HSE06 gives Cr_i in ScAl7N8 in Cm (an ordered alloy) (remark: a lower state may be missing; not converged with the cell's size; less sure for a partly filled d or f shell; the host's gap may be too narrow; this method missed its lab check) an acceptor level (0/−1) above E_v of 4.61 eV and an acceptor level (0/−1) below E_c of 0.77 eV.
rev-vdW-DF2//PBE0-D3(BJ) gives the gas-phase reaction CH3CH2C(O)CHCHCCH → CHCCHCHCO + C2H5 a 298 K enthalpy of reaction of 295.0 kJ/mol.
rev-vdW-DF2//r2SCAN+rVV10 predicts that the reaction Hf(NEtMe)4 → Hf(NEtMe)3* + NEtMe* (Hf(NEtMe)4 = tetrakis(ethylmethylamido)hafnium) at a full inhibitor layer of (dimethylamino)trimethylsilane (bound by SiMe3(NMe2) → SiC5H14N* + ½ H2; 1.9 per nm²) on Ru(0001) (clean surface) (1.57 nm² cell) (remark: not checked against measurements; from a constrained structure, not a true saddle; the inhibitors move aside, over an unknown barrier) has an apparent barrier (transition state vs. separated reactants) of 2.03 eV, an activation barrier from the adsorbed state of 2.63 eV and an inhibitor-induced shift in transition-state energy (inhibited minus uninhibited surface, each at its best site) of 4.35 eV.
HISS predicts that B_Si–Zn_Si in Si (net spin 0 μB at charge -1 and 1 μB at charge -2) (remark: the pair isn't bound at some charges; this method missed its lab check) has a double acceptor level (−1/−2) above E_v of 1.08 eV and a double acceptor level (−1/−2) below E_c of 0.34 eV.
optB88-vdW//r2SCAN+rVV10 gives the reaction Ru(tmm)(CO)3 → Ru(tmm)(CO)2* + CO (Ru(tmm)(CO)3 = tricarbonyl(trimethylenemethane)ruthenium) at a full inhibitor layer of CF3COOH (bound by CF3COOH + OH* → C2O2F3* + H2O; 3.4 per nm²) on amorphous SiO2 with 4.1 OH/nm² (1.45 nm² cell) (remark: not checked against measurements; one patch of a glass that a learned potential made; the slab has a lower form) a reaction energy from the separated reactants to the adsorbed products of 1.15 eV.
ωB97M-V//r2SCAN+rVV10 predicts that ZrCl4 adsorbed on OH-terminated 4H-SiC(0001), with one OH on each top Si atom (coverage 1.02 per nm², intact) (remark: not checked against measurements; an idealized termination) has an adsorption energy (negative if bound) of -0.49 eV.
transition-state theory on PBEsol with r2SCAN+rVV10's prefactor gives an isolated Cu adatom on Cu(100) with 0.25 ML of Si substituted into the surface layer (remark: not checked against measurements; the added element's arrangement is assumed) a jump rate per path along the easiest diffusion direction at 25 °C of 0.026 s⁻¹, a jump rate per path along the easiest diffusion direction at 100 °C of 19 s⁻¹, a jump rate per path along the easiest diffusion direction at 250 °C of 34000 s⁻¹ and a jump rate per path along the easiest diffusion direction at 400 °C of 2.2e+06 s⁻¹.
transition-state theory on rev-vdW-DF2//r2SCAN+rVV10 gives the reaction GaMe3 → C3H8Ga* + H* (by C-H scission; GaMe3 = trimethylgallium) on Mo(110) (clean surface) (1.12 nm² cell, gas at 10 Pa) (remark: this method missed its lab check on sticking probabilities; a lower, reacted state exists; assumes that the H is carried off; with estimated vibrations) a log10 of the site-normalised net rate (s⁻¹) at 150 °C, parallel reactions not considered of 4.4, a log10 of the site-normalised net rate (s⁻¹) at 250 °C, parallel reactions not considered of 4.3, a log10 of the site-normalised net rate (s⁻¹) at 350 °C, parallel reactions not considered of 4.3 and a log10 of the site-normalised net rate (s⁻¹) at 450 °C, parallel reactions not considered of 4.3.